Computed values

α-cristobalite SiO₂(101) slab bearing 4.9 single silanols (≡Si-OH) per square nanometer of surface, band of the bend of OH bonded to Si (mixed with the Si-O stretch of OH bonded to Si; 2 modes per cell) at the reacting site before the step O-SiMe3* + MgCp2 → O-Mg(C5H5)* + Si(C5H5)Me3 (earlier: SiMe3(NMe2) binds at O-H and loses NMe2 as HNMe2), in-plane cell area of 1.6 nm²; r2SCAN+rVV10 (remark: such values missed their lab check in r2SCAN+rVV10); harmonic vibrational frequency of the band's lowest mode: 889 cm^-1; harmonic wave number of the uppermost mode in the band: 902 cm^-1; harmonic vibrational frequency for an electric field normal to the surface: 902 cm^-1; harmonic wavenumber for an electric field parallel to the surface: 897 cm^-1